| formula | system | functional | remark | result |
|---|---|---|---|---|
| hydroxylated wurtzite ZnO(0001) with a bridging OH density of 5.6 × 10¹⁴ cm⁻² | surface Zn atom (bonded to 4 O; 1.2 Å below the adsorbate-free surface's top heavy atom; one of 2 alike) beside the adsorbed product of the step O-H* + O-InMe2* → (O)2InMe* + CH4 (earlier: InMe3 binds at O-H and loses Me as CH4), coverage 0.92 per nm² | r²SCAN ΔSCF on r²SCAN+rVV10 geometries | its lab check passed, but had no case like this; the slab has an unscreened polarization field; the slab's own field lowers the top's lines by roughly 0.2 eV against the substrate's; its calibration, in a metal, may not carry over; the product may have lower forms | Zn 2p3/2 core-level binding energy (CLBE, from the surface's pre-adsorption vacuum level, aligned to one measured peak) 1024.52 eV |
| bare zinc-blende ZnS(110) | surface Zn atom (bonded to 3 S, and to N of the adsorbate; level with the adsorbate-free surface's top heavy atom) beside intact adsorbed SiMe3(NMe2), coverage 0.82 per nm² | r²SCAN ΔSCF on r²SCAN+rVV10 geometries | its lab check passed, but had no case like this; its calibration, in a metal, may not carry over | Zn 2p3/2 core-level binding energy (CLBE, from the surface's pre-adsorption vacuum level, aligned to one measured peak) 1027.09 eV |
| clean Co(0001) | Zn atom (in C2H5Zn; bonded to C, and to 3 Co of the surface) of the adsorbed product of the step ZnEt2 → ZnEt* + Et*, coverage 1.19 per nm² | r²SCAN ΔSCF on r²SCAN+rVV10 geometries | its lab check passed, but had no case like this; its calibration, in a metal, may not carry over; the product may have lower forms | E$_{B}$(Zn 2p3/2) (E$_{F}$ = 0, calibrated to one experimental line) 1021.19 eV |